Calculated properties

Within r²SCAN+rVV10, trigonal intermetallic CuSn2Bi3 (space group P-3) is found to have an E_f of 0.05 eV/atom.
Within r2SCAN meta-GGA, monoclinic yttrium cobalt titanium nitride (Y2CoTi2N5) (space group C2/m) is found to have an E_f of -1.33 eV/atom.
Within r2SCAN meta-GGA, cubic intermetallic HfNbCu2 (space group Pm-3m) is found to have an E_f of 0.05 eV/atom.
Within r2SCAN meta-GGA, Ag2TiWO6 (space group Imma) (no spin) is found to have an E_f of -1.90 eV/atom.
Within r²SCAN+U, MgMo2O4 (space group Fd-3m) is found to have an E_f of -2.25 eV/atom.
ZrSi3 (space group P4/mmm) was studied in r2SCAN meta-GGA, where its E_f equals -0.16 eV/atom.
Within r2SCAN meta-GGA, monoclinic intermetallic NaTiHg (space group P21/c) is found to have an E_f of -0.13 eV/atom.
Within r²SCAN+rVV10, triclinic ScPS4 (space group P-1) is found to have an E_f of -1.09 eV/atom.